DFT results

## Be2CuGaTe4 in I-42m
HSE06 results
conduction-band effective mass: 0.33 m0

## Rb2Li2ThO4 in C2/m
PBEsol results
conduction-band effective mass: 0.46 m0

## KTlS in P3m1
LDA results
conduction-band effective mass: 0.26 m0

## BeZnSn2As4 in I-42m
LMBJ results
conduction-band effective mass: 0.15 m0

## BeZnS2 in P-4m2
WC results
conduction-band effective mass: 0.41 m0

## Al3P2N in I-4m2
PBEsol results
conduction-band effective mass: 0.23 m0

## Ca2MgSe3 in Immm
TASK results
remark: doubtful
conduction-band effective mass: 0.42 m0

## AlPS3 in C2/m
HSE06+D3(BJ) results
remark: doubtful
conduction-band effective mass: 0.39 m0

## half-Heusler TaFeSb in F-43m
r²SCAN results
conduction-band effective mass: 0.35 m0

## Na2LiP in P63/mmc
PBEsol results
conduction-band effective mass: 0.14 m0

## ordered BiSBr0.5I0.5 in Pmm2
r2SCAN+D3(BJ) results
conduction-band effective mass: 0.20 m0

## BaB2SiO6 in R-3
PBEsol results
remark: doubtful: two programs disagree under PBEsol
conduction-band effective mass: 1.40 m0